Simulation summary

| Formula | Theory | Result |
|---|---|---|
| Sn knock-out event in AlSb at +1.5% lattice strain | VASP (LDA) | minimum recoil energy for displacement 8.11 eV; Frenkel pair energy 4.26 eV; barrier height for the return path 0.489 eV; relaxation volume of the defect pair -6.39 Å^3 |
| Tl knock-out event in InAs at −2.5% lattice strain | Our DFT code (PBE, frozen lattice) | minimum recoil energy for displacement 9.73 eV; electron threshold energy for knock-on displacement 579 keV; Frenkel pair energy 6.27 eV; barrier height for the return path 3.46 eV |
| Tl knocked out of InP at −1.5% strain | VASP (LDA) | minimum recoil energy for displacement 11.0 eV; barrier height for the return path 0.405 eV; relaxation volume of the defect pair -15.3 Å^3 |
| aluminum ejected from its site in the AlN lattice | PBEsol Born-Oppenheimer dynamics | minimum recoil energy for displacement 22.6 eV |